Simulation summary

| Crystal | System | Method | Remark | Result |
|---|---|---|---|---|
| MoOF3* → MoOF2* + F* on Mo(110) precovered with 10.7 O/nm² | lateral cell area: 1.12 nm² | RPBE//rev-vdW-DF2 | the layer rearranges into a higher form than its reference, and a lower one may exist; the layer has a lower arrangement that the search missed | activation energy from the adsorbed reactant 0.95 eV |
| reaction Ru(PhEt)(chd)* → Ru(chd)* + PhEt* on Ru(10-11) | PhEt: ethylbenzene, chd: 1,3-cyclohexadiene | rev-vdW-DF2 | this method missed its lab check; the path may rise further; only an estimate, as no saddle converged | activation energy from the adsorbed reactant 0.84 eV; TS energy vs. gas-phase reactant -1.32 eV |
| the reaction cyclo[CH(O)CHCHCHCHCHCHCH]* → cyclo[C(O)CHCHCHCHCHCHCH]* + H* on Cu(111) | - | optB88-vdW//rev-vdW-DF2 | the same calculation in rev-vdW-DF2 missed its lab check | activation energy from the adsorbed reactant 0.70 eV |
| reaction Rh(Cp)* → Rh(cyclo[CCHCHCHCH])* + H* on Rh(111) | - | rev-vdW-DF2 | this method missed its lab check | activation energy from the adsorbed reactant 1.13 eV |
| SiH2Br* dissociation to SiH2* and Br* on Mo/Si-terminated t-MoSi2(110) | - | RPBE//rev-vdW-DF2 | - | activation energy from the adsorbed reactant 0.16 eV |
| H-transfer step from adsorbed CH3C(CH)OH to the Ir(211) surface, CH3C(CH)OH* → CH3C(CH)O* + H* | - | r2SCAN+rVV10//rev-vdW-DF2 | the same calculation in rev-vdW-DF2 missed its lab check; the barrier may be too low, as DFT didn't follow the whole path | activation energy from the adsorbed reactant 0.55 eV |